First-principles data

When an I atom (bonded to Hf, and to Hf of the surface; one of 3 alike) of intact adsorbed HfI4 on hydroxylated monoclinic HfO2(-111), with 2.3 terminal OH and 2.3 bridging OH per nm² (coverage 0.76 per nm²) is calculated with r2SCAN+rVV10 (remark: at best metastable, as a reacted form is lower; a bond of the surface opens), the r(I-Hf) is 2.80 Å, the distance from adsorbate I to the bonded surface Hf atom is 3.35 Å and the height relative to the topmost heavy atom of the surface before adsorption is 1.4 Å. We ran r2SCAN+rVV10 on an I atom (bonded to Hf, and to Ti of the surface; one of 4 alike) of intact adsorbed HfI4 on bare C54-TiSi2(001) (coverage 0.64 per nm²) (remark: the thin slab distorts; the surface is metastable, as it has a lower form) and found that its r(I-Hf) is 3.06 Å, its distance from adsorbate I to the bonded surface Ti atom is 2.94 Å and its height relative to the topmost heavy atom of the surface before adsorption is 2.8 Å.